Simulation summary

With rev-vdW-DF2, we obtain for the band of the O-H stretch of OH bonded to Zn (one mode per cell) at the reacting site before the step Zn-O-H* + Hf(NMe2)4 → Zn-O-Hf(NMe2)3* + HNMe2 (earlier: ZnMe2 binds at O-H and loses Me as CH4, then H2O replaces the grafted group's Me with OH, releasing CH4) on alpha-cristobalite SiO2 (101) surface carrying 4.9 × 10¹⁴ single silanols/cm² (1.6 nm² cell) a mean length of the stretching bonds of 0.971 Å. With DFT-r2SCAN, we obtain for InAs (F-43m) with Pb replacing 3.12% of the In atoms (5.6×10²⁰ cm⁻³) (periodic array of neutral dopants, at the undoped r2SCAN+rVV10 lattice, no spin-orbit coupling) (remark: not checked against measurements; its carriers are neither clearly free nor bound) a band velocity relative to the undoped band's (corrected for the array's band folding, conduction band, at the level that one electron per dopant would reach) of 0.94, a spectral weight kept by the unfolded band (conduction band, at the level that one electron per dopant would reach) of 61 %, a share of the band on Pb (conduction band, at the level that one electron per dopant would reach) of 2.2 % and a share of the band on the replaced atom before doping (conduction band, at the level that one electron per dopant would reach) of 2.0 %. With rev-vdW-DF2, we obtain for an ordered monolayer of the phosphonic acid C12H27O3P (R-PO(OH)2 → RPO3* + H2, R = dodecyl) on bare Pt(111) substrate (3.75 molecules per nm², 1 per cell) (remark: this kind of calculation missed its lab check; such changes were mostly too negative) a change in work function on coating of -1.43 eV. Calculations on H interstitial near the amorphous La2O3/amorphous HfO2 interface (0.7 Å into the amorphous La2O3 from interface 1, bonded to 1 O at charge +1, bonded to 1 Hf + 2 La at charge -1) with HISS (remark: one site in one model; not converged with the cell's size; its depth differs with its charge; the same calculation in HSE06 missed its lab check) yield a transition level above valence band of amorphous La2O3 (+1/-1) of 3.33 eV. With LAK on r²SCAN geometries, we obtain for an O atom (bonded to 3 In and 1 Ga; 2.99 Å from the defect) at interstitial H (charge -1; as a hydroxyl; nearest metals Zn at 2.6 Å, In at 2.7 Å, Ga at 2.8 Å, In at 2.9 Å and In at 2.9 Å) in amorphous In-Ga-Zn-O (In:Ga:Zn = 5:1:6) (remark: such values missed their lab check; a learned potential made the glass; it may ionize in a larger cell; metals trap two of the electrons, and in HSE06 such forms are almost never as stable as charge +1) a quadrupole coupling C_Q of ¹⁷O of -1.64 MHz. With DFT-r2SCAN, we obtain for an O atom (of a hydroxyl; neighbours Zn at 2.02 Å (which has 4 O), Zn at 2.06 Å (4 O), In at 2.20 Å (5 O); H at 0.990 Å; 0.99 Å from the defect) at interstitial H (charge +1; as a hydroxyl; nearest metals Zn at 2.4 Å, Zn at 2.4 Å, Zn at 2.6 Å, Zn at 2.6 Å and In at 2.6 Å) in non-crystalline In-Zn oxide of metal composition In:Zn = 1:3 (remark: not checked against measurements; a learned potential made the glass; without the cell's charged background, about 0.2 eV higher per unit of positive charge; with the core hole its sign may differ) an initial-state O 1s binding-energy shift (relative to its element's mean in the defect-free film) of 1.12 eV and an initial-state O 1s binding-energy shift (relative to the same atom without the defect) of 1.11 eV. With r²SCAN+rVV10, we obtain for a Mo atom (in ClMoO2; bonded to 2 O and Cl, and to As of the surface) of the adsorbed product of the step MoO2Cl2 → MoO2Cl* + Cl* on clean InAs(110) (coverage 0.64 per nm²) (remark: the product may have lower forms) a bond length Mo-O of 1.72 Å, a bond length Mo-Cl of 2.24 Å, a bond length Mo-As (to the surface) of 2.45 Å and a height above the adsorbate-free surface's top heavy atom of 1.1 Å. Calculations on the HF-assisted hydrolysis of the Ge–F bond of [GeF4-F]⁻ in aqueous solution (3 further explicit waters, etchant at 1 mol/L, associative path) with ωB97M-V/SMD//B3LYP-D4 (remark: this method missed its lab check) yield a Gibbs energy barrier at 25 °C (largest rise from the reactants or any minimum reached first, even off the path) of 73.8 kJ/mol and a log10 of the Eyring rate per bond in s⁻¹ (25 °C, 1 mol/L of etchant) of -0.1. With HSE06 ΔSCF on r²SCAN geometries, we obtain for an oxygen divacancy (VO–VO) in zircon (ZrSiO4) (charge -2, atom: Zr with 5 O at 2.14 to 2.52 Å and 1 Si at 2.69 Å, 1.7 Å from the defect) (remark: such values missed their lab check, which had only other elements) a core-level Zr 3d binding-energy shift (relative to the perfect crystal) of -3.73 eV. Calculations on an O atom (bonded to 1 H at 0.97 Å and 1 Sn at 1.96 Å with an angle of 109°; bonded to the added H and Sn; 1.1 Å into the amorphous InGaZnO4 from the interface) at Sn on Ga's site with added H (charge +2; 1.1 Å into the amorphous InGaZnO4 from the interface) in a stack of a-Al2O3 on a-InGaZnO4 with HSE06 ΔSCF (remark: atoms' shifts narrowly missed their lab check; one small model of the interface; includes a wider rearrangement of the stack) yield a core-level O 1s binding-energy shift (relative to the mean line inside the amorphous InGaZnO4 without the defect) of 1.80 eV. With DFT-PBEsol, we obtain for the band of the antisymmetric C-H stretch of CH3 bonded to Si (2 modes per cell) at the reacting site before the step SiMe3* → SiMe2* + Me* (earlier: SiMe3(NMe2) dissociates at its bond to NMe2) on adsorbate-free Ru(0001) (1.0 nm² cell) (remark: not checked against measurements) an infrared intensity (per cell, field normal to the surface) of 2.5 km/mol. Calculations on the band of the Si-Ge stretch of GeH3 bonded to Si (mixed with the motion of the slab's own bonds; 2 modes per cell) at the reacting site after the step Ge2H6(g) → GeH3* + GeH3* (at the two atoms of one dimer (bare Si and bare Si)) on Si0.5Ge0.5(001)(2×1) with chemisorbed H on all spectator sites (2.5 nm² cell) with r²SCAN+rVV10 (remark: the product may have lower forms) yield a harmonic wavenumber (intensity-weighted mean) of 414 cm-1. Calculations on an H on metal at an O vacancy holding one H (charge +1) in amorphous In-Ga-Zn oxide (In:Ga:Zn = 2:1:2) with DFT-r2SCAN (remark: such values missed their lab check, which had only other elements; a learned potential made the glass; some sites include a lasting rearrangement of the glass) yield a size of the quadrupole coupling C_Q of ²H (mean over the 3 sites where it's bonded to 2 Zn) of 0.053 MHz. With PW6B95-D3(BJ) on a saddle from the learned potential OrbMol-v2, we obtain for the gas-phase ligand exchange Ga(C2H5)(CH3)2 + Zn(C2H5)2 → Ga(C2H5)2(CH3) + Zn(C2H5)(CH3) (remark: not checked against measurements; DFT didn't confirm this saddle) a transition-state electronic energy relative to the separated reactants (singlet path) of -33.6 kJ/mol. Calculations on one impact of a neutral 35 eV Ar atom on initially clean Cu(111) carrying 9.1 Cl per square nanometre (incident along the normal, on a line that passes 0.84 Å from Cl 1.6 Å above the top and 0.17 Å from Cu 0.4 Å below the top, slab at 0 K, depths below the host's highest atom, negative above it) with r²SCAN molecular dynamics (remark: one trajectory, not a mean) yield a kinetic energy of the projectile (at 1 fs) of 35.01 eV, a kinetic energy of the projectile (at 6 fs) of 34.90 eV, a kinetic energy of the projectile (at 11 fs) of 34.01 eV, a kinetic energy of the projectile (at 16.2 fs) of 29.13 eV, a kinetic energy of the projectile (at 22.2 fs) of 17.81 eV and a kinetic energy of the projectile (at 29.8 fs) of 12.68 eV. Calculations on Rh(CH2CHCH2)(CO)2 adsorbed on the Rh-precovered (15.8 nm⁻²), Al/Rh-terminated (110) surface of RhAl (1.01 nm² cell) with rev-vdW-DF2 (remark: it may split as it lands) yield a shortest bond from adsorbate Rh to surface Rh of 2.61 Å, a shortest bond from adsorbate C to surface Rh of 1.91 Å, a longest Rh-C bond length within the adsorbate of 2.19 Å, a longest C-C bond length within the adsorbate of 1.42 Å and a longest C-O bond length within the adsorbate of 1.20 Å. Calculations on cyclo[CH2CH2CHCHCH] adsorbed on Al/Cu-terminated θ-CuAl2(101) with rev-vdW-DF2 (remark: this method missed its lab check) yield a formation energy (against CH4(g) and H2(g)) of 4.68 eV. Calculations on the reaction Si-O + NH3 → Si-NH2 + H-O of one molecule with one Si-O bond in amorphous HfSiO4 (at one 1.6 Å bond picked for a low transition state, with the attacked Si bonded to 4 O, and the leaving O to 2 Si at an angle of 130° to the bond) with r²SCAN+rVV10 (remark: barely checked against measurements; a learned potential made the glass; probably about 0.2 eV too low, to judge by coupled cluster on molecules; the search is unsure in glasses with a metal; the attacked bond doesn't fully break) yield a transition-state energy (relative to the free gas and the empty glass) of 0.24 eV. With DFT-r2SCAN, we obtain for AlAs (F-43m) with Mg on 3.12% of the Al sites (6.8×10²⁰ cm⁻³) (periodic array of neutral dopants, at the undoped r2SCAN lattice, no spin-orbit coupling) (remark: not checked against measurements) a number of free holes per dopant of 1. Calculations on an O atom (bonded to 2 Ga and 2 Zn; 2.96 Å from the defect) at interstitial H (charge +1; as a hydroxyl; nearest metals Zn at 2.3 Å, Zn at 2.4 Å, Zn at 2.5 Å, Ga at 2.8 Å and Zn at 2.8 Å) in amorphous In-Ga-Zn oxide (In:Ga:Zn = 1:3:6) with DFT-r2SCAN (remark: such values missed their lab check; a learned potential made the glass) yield a quadrupole coupling C_Q of ¹⁷O of -2.41 MHz and a field-gradient asymmetry η of 0.48. With DFT-HSE06, we obtain for hydrogen at an interstitial site complexed with a missing arsenic atom (H_i–v_As) in zinc-blende GaAs (net spin 1 μB at charge -1 and 0 μB at charge -2) (remark: one charge is never the lowest (negative U); the same atoms are lower as another defect) a mass-weighted displacement ΔQ between the charge states (-1/-2) of 11.85 amu^½ Å and a largest displacement of an atom between the charge states (-1/-2) of 1.11 Å. With DD-PBE0 on HSE06 geometries, we obtain for a missing oxygen atom complexed with a lithium-for-gallium substitution (VO–LiGa) in β-Ga2O3 (charge +2, spin 1, on the Ga site with 4 O at a mean 1.84 Å and the O site with 3 Ga at a mean 1.91 Å, about Cs symmetry, nucleus: Ga with 6 O at 1.94 to 2.12 Å, 3.45 Å from the atom with the most spin, mean of 2 alike) (remark: the isotropic part lacks core polarization) an isotropic ⁶⁹Ga hyperfine coupling a of -5.95 MHz and an axial ⁶⁹Ga hyperfine coupling b (A∥ = a + 2b) of 0.22 MHz. With HSE06 ΔSCF on r²SCAN+rVV10 geometries, we obtain for an F atom (bonded to C, and to Hf of the surface; one of 2 alike) of intact adsorbed CHF3 on HfO2(001) (monoclinic, clean surface) (coverage 0.95 per nm²) (remark: its lab check passed, but had no case like this; the surface is metastable, as it has a lower form; a bond of the surface opens) a core-level F 1s binding energy (from the vacuum level of the adsorbate-free surface, calibrated to one measured line) of 694.92 eV. With PBEsol on HSE06 geometries, we obtain for a sulfur substitutional complexed with a nitrogen substitutional (SSi–NSi) in diamond cubic Si (charge 0, spin 1/2, about C3v symmetry, nucleus: Si with 4 Si at 2.36 to 2.37 Å, 5.92 Å from the atom with the most spin, mean of 6 alike) (remark: the cell is far too small for this state; sensitive to the k-mesh) a net spin on the atom (in its Voronoi cell) of 0.007 electrons.